Simulation summary

Task: estimate the r2SCAN+SOC result for Ag3 Nb1 S3 Se1 (R3m).
Answer: E$_{f}$ -0.56 eV/atom